Computed values

Cl4NbO2W [Cm] | optB86b-vdW | cell volume per atom 19.6 Å3/atom